At the MACE-MPA-0 (machine-learned potential) level, tetragonal Ba3Hf2O9Sn (space group P4/mmm, tetragonal) shows a bulk modulus of 149 GPa.

According to MACE-MPA-0 (machine-learned potential), trigonal AgCl2Na (space group P3m1, trigonal) has a formation energy of -1.21 eV/atom.

According to PET-OMAD-S (machine-learned potential), cubic Cs3Sb (space group Fm-3m) (+2.4% biaxial strain in the (110) plane) has a lowest optical phonon at the zone centre (negative if imaginary) of 38.14 cm⁻¹.

At the CHGNet 0.3.0 (machine-learned potential) level, trigonal CN2Ti3 (space group P-3m1, trigonal) (+1% biaxial strain in the (0001) plane) shows a volume of 9.9 Å³/atom.

At the MACE-MPA-0 (machine-learned potential) level, rhombohedral Co2RhRu (space group R-3m, rhombohedral) (remark: without LO-TO splitting) shows a highest zone-center phonon frequency of 219 cm-1.

At the DFT-PBEsol level, cubic Ni2O4Zn (space group Fd-3m, cubic) (+1% biaxial strain in the (111) plane) shows a net magnetic moment of 0.28 μB/atom.

According to PBEsol+SOC, rock-salt NaCl (space group Fm-3m) has a mean electron effective mass of 0.39 m_e.

According to DFT-PBEsol, rhombohedral ordered InAs0.5Sb0.5 (space group R3m, rhombohedral) (+1% uniaxial strain along [1-100]) has a mean transverse strain of -0.324 %.

At the PET-OMat-S (machine-learned potential) level, cobalt aluminum oxide spinel (-3.6% uniaxial strain along [110], other dimensions held) shows an energy relative to the unstrained cell of 13.65 meV/atom and a uniaxial stress, positive in tension of -13.08 GPa.

At the rev-vdW-DF2 level, rhombohedral Sb2SnTe4 (space group R-3m, rhombohedral) (-3.6% uniaxial strain along [11-20]) shows an energy relative to the unstrained cell of 7.067 meV/atom and a uniaxial stress, positive in tension of -1.938 GPa.

At the DFT-PBE level, tetragonal Al3As2P (space group I-4m2, tetragonal) (on the lattice of Ga3PAs2) shows a bulk modulus of 71 GPa.

According to PET-MAD-S 1.6 (machine-learned potential), trigonal Al5GaP6 (space group P31m, trigonal) has a formation energy of -0.70 eV/atom.

At the r2SCAN+rVV10 level, hexagonal Hf3P2S3 (space group P-62m, hexagonal) (+2.4% uniaxial strain along [11-20]) shows a density of states within about 0.2 eV of the Fermi level of 0.126 states/eV per atom.

According to DFT-PBE, TiFeCoNi (space group P4mm) (on the lattice of TiFeCoPt) has a net magnetic moment of 0.85 μB/atom.

According to GW (G₀W₀@PBE), zinc-blende ZnS (space group F-43m) has a calculated smallest direct gap of 3.377 eV. In the lab, it shows a band gap of 3.8 eV (zincblende, direct).

At the DFT-PBE level, rhombohedral Al2GaLaO6 (space group R3, rhombohedral) shows an elastic Debye temperature of 572.2 K.